Simulation summary

| formula | space group | system | method | remark | magnetization M [μB per atom] |
|---|---|---|---|---|---|
| V$_2$Cr$_2$GaSe$_8$(110) surface | Imm2, orthorhombic | 5.0-Å-thick slab | HSEsol | - | 0.7 |
| Co$_3$Si(100) surface | Cmcm, orthorhombic | 9.3-Å-thick slab | HSE06 | doubtful: the cells may be in different spin or electronic states, so their differences needn't come from the stated change | 1.2 |
| Fe$_2$Co$_4$CGe$_2$(101) surface | I4/mmm, tetragonal | 4.1-Å-thick slab | PBEsol | - | 0.9 |
| perovskite NdScO$_3$ | - | - | r2SCAN | - | 0.6 |